DFT results

Ca3VN3 (P63/m) by HSE06 -> theoretical direct band gap 2.05 eV
tetragonal Na4TiSe4 (P-421c) by r²SCAN -> theoretical direct band gap 2.11 eV
tetragonal HgF (I4/mmm) by HSE06 -> theoretical direct band gap 3.67 eV
cubic Na3PSe4 (I-43m) by HSE06 -> theoretical direct band gap 2.09 eV
RbLi2YF6 (P21/m) by r²SCAN -> theoretical direct band gap 6.71 eV
tetragonal RbCdSb (P4/nmm) by HSE06 -> theoretical direct band gap 0.19 eV
orthorhombic MnFeO2(OH)2 (Fdd2) by r²SCAN+U -> theoretical direct band gap 1.60 eV
monoclinic K3OsO6 (P21) by r²SCAN -> theoretical direct band gap 1.73 eV
rhombohedral PbMgO3 (R-3) by HSE06 -> theoretical direct band gap 2.62 eV
rhombohedral NaLi2MoF6 (R3) by r²SCAN+U -> theoretical direct band gap 5.10 eV
rhombohedral Na2TaNbO6 (R3) by HSE06 -> theoretical direct band gap 4.27 eV
RbBaNbSe4 (P21/m) by PBE -> theoretical direct band gap 1.77 eV
orthorhombic RbAgHgTe2 (Pnma) by HSE06 -> theoretical direct band gap 0.62 eV
orthorhombic CsLuHf2O6 (Immm) by HSE06 -> theoretical direct band gap 6.16 eV
rhombohedral K3Li(NO3)4 (R3) by r²SCANh -> theoretical direct band gap 4.89 eV, crystallographic density Dx 1.96 g/cm3, formation energy ΔEcp relative to the most competing phases 36 meV atom⁻¹
orthorhombic Ba4O3I2 (Ibam) by HSE06 -> theoretical direct band gap 4.11 eV